With rev-vdW-DF2, we obtain for vacancy-ordered double perovskite ZrCs$_2$Br$_6$ (remark: doubtful) a mean electron effective mass of 1.62 electron masses. Calculations on tetragonal InGa$_2$AlSb$_4$ (indium gallium aluminum antimonide) (space group No. 111) ((001) plane strained biaxially by +2%) with DFT (PBEsol) yield a lowest optical phonon at the zone centre (negative if imaginary) of 44.19 cm⁻¹. Calculations on orthorhombic W-Ta-Mo compound WTaMo$_4$ (space group No. 65) with EAM (force field) yield a shear modulus (Hill average) of 117.1 GPa, a Young's modulus (Hill average) of 306.6 GPa, a Poisson's ratio (Hill average) of 0.309, a longitudinal speed of sound in a polycrystal of 5.731 km/s, a transverse speed of sound in a polycrystal of 3.010 km/s and an elastic Debye temperature of 397.5 K. Calculations on orthorhombic Ti-Cu-Zn-Al compound TiCuZnAl (space group No. 47) with r2SCAN meta-GGA yield a density of 5.945 g/cm³, a mean distance to the nearest neighbour of 2.705 Å, a lattice constant a of 3.776 Å, a lattice constant b of 3.875 Å, a lattice constant c of 3.890 Å and a mean distance from the Cu site to its 12 nearest neighbours of 2.720 Å.